First-principles data

the study of adsorption in HSE06 (starting from r²SCAN's structures) predicts that the (01-12) CaTi(BO3)2 surface (R-3) has an OH adsorption energy (HSE06) of 2.36 eV.
the study of adsorption in HSE06 (starting from r²SCAN's structures) gives the (20-1) alpha-Ga4GeO8 surface (C2/m) an OH adsorption energy (HSE06) of 1.81 eV.
the study of adsorption in HSE06 (starting from r²SCAN's structures) predicts that the (201) Dy2Mo3O12 surface (P-421m) has an OH adsorption energy (HSE06) of 1.90 eV.
the study of adsorption in HSE06 (starting from r²SCAN's structures) gives the (100) ScV3O9 surface (C2/c) (slab: large) an OH adsorption energy (HSE06) of 1.55 eV.
the study of adsorption in HSE06 (starting from r²SCAN's structures) gives the (11-20) Ba3Mn2RuO9 surface (R-3m) (slab: large) an OH adsorption energy (HSE06) of -0.457 eV.
the study of adsorption in HSE06 (starting from r²SCAN's structures) predicts that the (010) surface of Ba3Nb16O23 (Cmmm) has an OH adsorption energy (HSE06) of -0.43 eV.
the study of adsorption in HSE06 (starting from r²SCAN's structures) predicts that the (10-11) TiS surface (P-6m2) has an OH adsorption energy (HSE06) of -2.57 eV, a HSE06 ΔE_ads(Cl) of -2.97 eV and a HSE06 adsorption energy difference E_ads(Cl) − E_ads(OH) of -0.394 eV.
the study of adsorption in HSE06 (starting from r²SCAN's structures) predicts that the (10-10) delta-AuSn surface (P63/mmc) has an OH adsorption energy (HSE06) of 0.05 eV, a HSE06 ΔE_ads(O) of 1.27 eV and a HSE06 adsorption energy difference E_ads(O) − E_ads(OH) of 1.23 eV.
the study of adsorption in HSE06 (starting from r²SCAN's structures) predicts that the (0001) BaAl2O(BO3)2 surface (R32) (remark: at this coverage) has an OH adsorption energy (HSE06) of 2.49 eV.
the study of adsorption in HSE06 (starting from r²SCAN's structures) gives the (001) Ca2LaFe2GaO8 surface (Pm) an OH adsorption energy (HSE06) of 0.31 eV.
the study of adsorption in HSE06 (starting from r²SCAN's structures) predicts that the (10-10) AlGeO3 surface (P-31m) has an OH adsorption energy (HSE06) of 1.58 eV.
the study of adsorption in HSE06 (starting from r²SCAN's structures) gives the (010) surface of Ti3C2N (Immm) an OH adsorption energy (HSE06) of -0.04 eV, a HSE06 ΔE_ads(Cl) of -0.70 eV and a HSE06 adsorption energy difference E_ads(Cl) − E_ads(OH) of -0.658 eV.
the study of adsorption in HSE06 (starting from r²SCAN's structures) gives the (0001) ilmenite-type ZnSnO3 surface an OH adsorption energy (HSE06) of 2.43 eV.
the study of adsorption in HSE06 (starting from r²SCAN's structures) predicts that the (001) ScNbO4 surface (C2/m) has an OH adsorption energy (HSE06) of 2.27 eV.
the study of adsorption in HSE06 (starting from r²SCAN's structures) gives the (01-1) surface of Ba3Bi2RuO9 (P-1) an OH adsorption energy (HSE06) of 0.92 eV.
the study of adsorption in HSE06 (starting from r²SCAN's structures) gives the (101) LiMgAsO4 surface (Pnma) an OH adsorption energy (HSE06) of 2.21 eV.